First-principles data

Within vdW-DF-cx, rhombohedral RbMgZnBO$_{3}$Br$_{2}$ in R3, No. 146 is found to have a hole mass (harmonic mean over directions) of 2.140 m_e.
tetragonal In$_{2}$SSe$_{2}$ in I4$_{1}$md, No. 109 was studied in TASK, where its hole mass (harmonic mean over directions) equals 0.615 m_e.
monoclinic Ra$_{2}$BaSr$_{3}$Se$_{6}$ in Cm, No. 8 was studied in r²SCAN, where its hole mass (harmonic mean over directions) equals 0.502 m_e, its highest zone-centre vibration of the computed cell equals 172.0 cm⁻¹ and its energy of mixing from RaSr2Se3 and RaBa2Se3 in the P-3m1 structure equals 5.866 meV/atom.
Within GGA-PBEsol, tetragonal K$_{5}$AuO$_{2}$Te in P4/mmm, No. 123 is found to have a hole mass (harmonic mean over directions) of 1.830 m_e, a shear modulus (Hill average) of 11.82 GPa, a Young's modulus (Hill average) of 30.59 GPa, an elastic constant C11 of 45.24 GPa and an elastic constant C12 of 8.59 GPa.
hexagonal Sr$_{3}$Ca$_{3}$As$_{4}$P$_{2}$ in P-62m, No. 189 was studied in HISS+SOC, where its hole mass (harmonic mean over directions) equals 0.504 m_e and its energy of mixing from Ca3As2P and Sr3As2P in the P-62m structure equals 9.714 meV/atom.
Within GGA-PBEsol, tetragonal Ag$_{2}$InAlTe$_{4}$ in I-4, No. 82 is found to have a hole mass (harmonic mean over directions) of 0.180 m_e, a shear modulus (Hill average) of 15.88 GPa, a Young's modulus (Hill average) of 42.83 GPa, an elastic constant C11 of 60.98 GPa and an elastic constant C12 of 40.33 GPa.
Within MGGAC, tetragonal Au$_{2}$ZnSiTe$_{4}$ in I-42m, No. 121 is found to have a hole mass (harmonic mean over directions) of 0.173 m_e.
Al3Ga2P3Se3 in Pmm2 was studied in optB88-vdW, where its hole mass (harmonic mean over directions) equals 0.799 m_e.